Calculated properties

Compound	System	Method	Remark	Result
the reaction N2H4* → 2 NH2* on Mo(110) precovered with 6.2 Br per nm²	1.12 nm² cell	RPBE//rev-vdW-DF2	-	activation barrier from the adsorbed reactant 0.59 eV; reverse activation barrier from the separately adsorbed products 3.07 eV; energy of the transition state less that on the clean surface, both relative to the gas 0.72 eV
reaction Ru(C2H5)Cp(CO)2* → Ru(CH3CH)Cp(CO)2* + H* on Ru(0001) precovered with 3.1 C2H5 per nm²	cell cross-section 1.59 nm^2	RPBE//rev-vdW-DF2	the barrier may be too high, as the path starts above the reactants' lowest state; the reactant is unbound in this method, so this means little	activation barrier from the adsorbed reactant 0.87 eV